GGA-PBEsol run on TaIrGe in F-43m finished: cell volume per atom = 17.6 Å³ per atom
HSE06 hybrid DFT run on orthorhombic CuGeO3 (remark: not the ground state) finished: maximum local spin moment = 0.775 μ_B
GGA-PBEsol run on fluorite-type CoSi2 in Fm-3m, +1% biaxial strain in the (001) plane finished: N(E) within ~0.2 eV of E_F = 0.347 states/eV per atom, ⟨v_F⟩ = 7.388 10⁵ m/s, Drude plasma energy ħω_p averaged over directions = 6.404 eV, basal-plane Drude plasma energy ħω_p = 6.461 eV, c-axis Drude plasma frequency = 6.288 eV, product of resistivity and electron mean free path, averaged over directions = 9.265 10⁻¹⁶ Ω m²; vs experimental value: unstrained CoSi2 (Fm-3m): plasma energy = 5.8 eV (optical)
r2SCAN meta-GGA run on GeSi5 in P3m1 finished: theoretical minimum direct band gap = 1.761 eV
GGA-PBEsol run on Hf2Zr2CN3 in Cmmm finished: wavenumber of the lowest-lying optical phonon at the Brillouin zone centre (negative if imaginary) = 116.1 cm⁻¹, electron-phonon mass enhancement parameter λ = 0.526, electronic MFP λ_e (T = 300 K) = 7.693 nm
MEAM (force field) run on L10 FePt in P4/mmm, +3% uniaxial strain along [100] finished: strain-induced change in total energy = 5.891 meV atom⁻¹, axial stress under uniaxial loading (tensile positive) = 4.877 GPa
HSE06+D3(BJ) run on Hf3Te2 in I4/mmm finished: wavenumber of the lowest-lying optical phonon at the Brillouin zone centre (negative if imaginary) = 70.66 cm⁻¹
HSE06 hybrid DFT run on VWMo2Si8 in P4/mmm finished: N(E) within ~0.4 eV of E_F = 0.182 states/eV per atom, Voigt–Reuss–Hill shear modulus = 192.2 GPa, aggregate Young's modulus Y (VRH) = 447.8 GPa, C11 = 400.9 GPa, C12 = 143.2 GPa, C13 = 98.04 GPa